crystal & symmetry & system & method & remark & result \\
\hline
Al2Si2S3O3 & P1 & - & DFT (LDA) & - & heat of formation -1.9 eV per atom \\
Al$_{3}$As$_{2}$P & I$\bar{4}$m2 & neutral Al-site vacancy (next to 4 As), supercell of 30 atoms & DFT-HSE06 & - & calculated maximum bandgap in the neighbourhood of the Fermi energy 1.018 eV; calculated HOMO-LUMO gap 0.581 eV; total spin magnetic moment of the cell 3 Bohr magnetons; maximum spin magnetic moment on a single atom 0.292 Bohr magnetons \\
intermetallic CaY$_{2}$Cu & P4/mmm & (110) slab, t$_{film}$ = 7.4 Å & DFT-HSE06 & doubtful: it includes the strain energy of another functional's geometry & specific surface energy 0.8 J m-2 \\
triclinic IrIn6Se2S & P1 & Te_Se (5-fold site), 1 in 6 & optB88-vdW & - & DOS near E$_{F}$ (about ±0.4 eV) 0.217 states/eV per atom \\
orthorhombic S$_{2}$Si & - & Se substitutional on Si, 1 out of 12 & DFT (LDA) & doubtful: it includes the strain energy of another functional's geometry & substitution energy E$_{sub}$ 3.6 eV \\
intermetallic Ca$_{2}$Mg$_{3}$La & P4/mmm & (110) slab, t$_{film}$ = 11.0 Å & DFT-HSE06 & - & work function φ 3.0 eV \\
Al$_{2}$NP & R3m & O substitutional on P, 1 out of 7 & rVV10 & - & calculated maximum bandgap in the neighbourhood of the Fermi energy 0.228 eV; calculated HOMO-LUMO gap 0.000 eV \\
intermetallic ScAuIn & P6$_{3}$/mmc & (10$\bar{1}$0) slab, t$_{film}$ = 16.5 Å & DFT-r2SCAN & - & ⟨d$_{NN}$⟩ 2.800 Å; distance between the top and bottom atomic planes of the slab 14.92 Å; minimum atomic pair distance r$_{min}$ 2.620 Å \\